Simulation summary

r²SCAN+rVV10 predicts that a loss peak (mostly the O-H stretch of weakly hydrogen-bonded OH bonded to Si; the higher in wavenumber of 2 such) in the infrared difference spectrum (after less before, reacting groups only, field normal to the surface, 20 cm-1 line width) of the step O-H* + SiMe3(OMe) → O-SiMe2(OMe)* + CH4 on α-cristobalite SiO2(101) with 4.9 single silanols per nm² (1.6 nm² cell) (remark: not checked against measurements; the product may have lower forms) has an equivalent single-line IR intensity of the bleach (peak-height basis, per cell) of 7.5 km/mol.